Within r2SCAN+rVV10, the reaction Si-H + NH3 → Si-NH2 + H2 of one molecule with one Si-H bond in hydrogenated amorphous silicon carbonitride (SiCN:H) with 39% H (modelled as Si36N22C28H54) (at one 1.49 Å bond picked as typical, with the attacked Si bonded to 1 H and 3 C, and the leaving H to 1 Si, in the product) (remark: the glass is a bond-switching model) is found to have a Bader charge of the attacked Si of 2.87 e and a Bader charge of the molecule's N of -1.59 e.
The complex formed by an O interstitial defect and an O interstitial defect in beta-Si3N4 [P63/m, hexagonal] (charge -1, spin 1/2, about C1 symmetry, nucleus: N with 1 N at 1.36 Å and 2 Si at 1.73 to 1.75 Å, 1.36 Å from the atom with the most spin) was studied in r2SCAN on HSE06 geometries, where its net spin on the atom (in its Voronoi cell) equals 0.082 electrons.
BeRh [Pm-3m, cubic] ((110) top surface, current in that plane and perpendicular to [001], single crystal with fully diffuse surfaces) was studied in r2SCAN + a Boltzmann size-effect model (remark: not checked against measurements; its bulk resistivity comes from a calculation that missed its lab check), where its square-wire resistivity at 295 K (5 nm wide) equals 17.3 μΩ cm, its square-wire resistivity at 295 K (10 nm wide) equals 11.5 μΩ cm and its square-wire resistivity at 295 K (20 nm wide) equals 8.60 μΩ cm.
Within HSE06 on r2SCAN geometries, an In atom (with a share of the trapped electrons; neighbours O at 2.07, 2.21, 2.21, 2.38 and 2.42 Å; nearest metal Ga at 2.86 Å; 1.81 Å from the defect) at an O vacancy holding one H (charge -1; as H on metal; the missing O was bonded to 4 In; nearest metals Ga at 1.7 Å, In at 1.7 Å, In at 1.8 Å, In at 3.2 Å and Zn at 3.6 Å) in a-In–Ga–Zn–O with cation ratio In:Ga:Zn = 4:1:1 (remark: such values missed their lab check, which had only other elements; a learned potential made the glass; it may ionize in a larger cell; metals trap two of the electrons, and in HSE06 such forms are almost never as stable as charge +1; the sign means little, as η is near 1) is found to have a quadrupole coupling C_Q of ¹¹⁵In of -139 MHz and a field-gradient asymmetry η of 0.92.
the aqueous reaction HF + H12N4O2Si4 (SMILES O[Si]1(O)N[SiH2]N[SiH2]N[SiH2]N1) → SiF(OH)2(NHSiH2NHSiH2NHSiH2NH2) (undissociated molecules at 1 mol/L in pure water, no explicit solvent) was studied in DLPNO-CCSD(T)/CBS//B3LYP-D4 plus ωB97M-V/SMD solvation (remark: checked against only a few measurements; the continuum hydrates HF too weakly), where its Gibbs energy of reaction at 25 °C equals -54.3 kJ/mol.
a Si dangling bond (backed by one Ge, one O and one Si) near the interface of HfO2/SiO2 on Si0.5Ge0.5(001) strained to Si (0.4 Å into the Si0.5Ge0.5 from interface 4, the lower (001) face of Si0.5Ge0.5 against SiO2, total charge +1, reaction: Si-H + H in a bond of the channel → bare Si + H2) was studied in HISS (remark: one path at one site in one model; the same calculation in HSE06 missed its lab check), where its energy of the initial state relative to the neutral dangling bond alone, H2 in the gas and a hole at the valence edge of Si0.5Ge0.5 equals -0.46 eV, its energy of the transition state relative to the neutral dangling bond alone, H2 in the gas and a hole at the valence edge of Si0.5Ge0.5 equals 0.91 eV and its energy of the final state relative to the neutral dangling bond alone, H2 in the gas and a hole at the valence edge of Si0.5Ge0.5 equals -0.05 eV.
Within DFT (PBEsol), polar orthorhombic (Pca21) Hf0.5Zr0.5O2 with Ge on 6.25% of the cation sites ((001) film at -1% biaxial strain, one quasi-random Hf15Zr15Ge2O64 cell) (remark: not checked against measurements) is found to have a mean static permittivity (at fixed strain) of 24.1, a static permittivity normal to the film (at fixed strain) of 26.4, a mean optical permittivity of 5.30, a static permittivity along the long axis a (at fixed strain) of 20.0, a static permittivity along b (at fixed strain) of 25.8 and a static permittivity along the polar axis c (at fixed strain) of 26.4.
Within r2SCAN meta-GGA, an O atom (bonded to 4 In; 3.01 Å from the defect) at interstitial H (charge +1; as a hydroxyl; nearest metals In at 2.5 Å, In at 2.6 Å, In at 2.7 Å, In at 2.8 Å and In at 3.0 Å) in non-crystalline In2O3 (remark: not checked against measurements; a learned potential made the glass; without the cell's charged background, about 0.2 eV higher per unit of positive charge; with the core hole its sign may differ) is found to have an initial-state O 1s binding-energy shift (relative to its element's mean in the defect-free film) of -0.01 eV and an initial-state O 1s binding-energy shift (relative to the same atom without the defect) of -0.22 eV.
Within transition-state theory on optB88-vdW//r2SCAN+rVV10, the reaction HfCl4 → HfCl3* + Cl* at a full inhibitor layer of acetylacetone (enol) (bound by Hacac → C5H7O2* + ½ H2; 2.7 per nm²) on Co(0001) (clean surface) (1.47 nm² cell, gas at 10 Pa) (remark: not checked against measurements; from a constrained structure, not a true saddle; the inhibitors move aside, over an unknown barrier; the top may be a constrained point on the way into the layer; with estimated vibrations) is found to have a log10 of the rate constant of the reaction from the adsorbed state in s⁻¹ (250 °C) of 11.9.
an O vacancy near the interface of amorphous SiO2 on amorphous InGaZnO4 (5.6 Å into the amorphous SiO2 from interface 1, at a site bonded to 2 Si) was studied in TASK (remark: one site in one model; shallow levels aren't counted), where its stable charge with the Fermi level at the VBM of amorphous InGaZnO4 equals 2 e and its stable charge with the Fermi level at the CBM of amorphous InGaZnO4 equals 1 e.
Within TASK on r2SCAN geometries, P-substituted Si3Ge (P-4m2 host, Ge-site dopant fraction 12.5%, N_P = 1.5×10²¹ cm⁻³) (ordered alloy, periodic array of neutral dopants, at the undoped r2SCAN lattice, no spin-orbit coupling) (remark: the same calculation in HSE06 missed its lab check; the sampled k-points may miss some valleys) is found to have an optical effective mass (undoped host with as many electrons in jellium) of 0.450 m_e and a unscreened plasma energy (undoped host with as many electrons in jellium) of 2.15 eV.
Within r2SCAN ΔSCF on r2SCAN+rVV10 geometries, a C atom (bonded to 3 H and N; one of 6 alike) of intact adsorbed Al(NMe2)3 on Al2O3 (amorphous, 7.2 surface OH per nm²) (coverage 0.90 per nm²) (remark: its lab check passed, but had no case like this; one small patch, and a learned potential made the glass; the surface is metastable, as it has a lower form; at best metastable, as a reacted form is lower; a bond of the surface opens) is found to have a core-level C 1s binding energy (from the vacuum level of the adsorbate-free surface, calibrated to one measured line) of 290.69 eV.
Within B2GP-PLYP-D3(BJ)//ωB97X-D3(BJ), gaseous CH3I (name: iodomethane) (remark: not checked against measurements) is found to have an adiabatic electron affinity (the anion is in loosely held pieces) of 0.74 eV and an anion vertical detachment energy (the anion is in loosely held pieces) of 3.02 eV.
Within ωB97M-V//ωB97X-D3(BJ), the gas-phase dissociation GeOCl2⁻ → GeOCl⁻ + Cl (remark: not checked against measurements) is found to have a dissociation energy at 0 K of 2.35 eV.
Within ωB97X-D3(BJ), gaseous IrClBr3⁻ (triplet, anion of: tribromochloroiridium) is found to have a Hirshfeld charge on the Ir atom of 0.14 e, a Hirshfeld charge on the Cl atom of -0.29 e, a Hirshfeld charge on each Br atom of -0.28 e, a Hirshfeld spin population on the Ir atom of 1.50, a Hirshfeld spin population on the Cl atom of 0.12 and a Hirshfeld spin population on each Br atom of 0.12.
the bond-breaking step MoOBr3* → MoOBr2* + Br* on carbon-precovered molybdenum (110), 8.9 C nm⁻² (1.12 nm² cell) was studied in harmonic transition-state theory on r2SCAN+rVV10//rev-vdW-DF2 (remark: the same calculation in rev-vdW-DF2 missed its lab check on clean surfaces' barriers; the surface itself rearranges; an adsorbed state may be short-lived; the layer has a lower arrangement that the search missed; may include a further rebuilding of the surface), where its log10 of the forward rate constant in s⁻¹ (200 °C) equals 12.4, its log10 of the forward rate constant in s⁻¹ (300 °C) equals 12.4 and its log10 of the forward rate constant in s⁻¹ (400 °C) equals 12.4.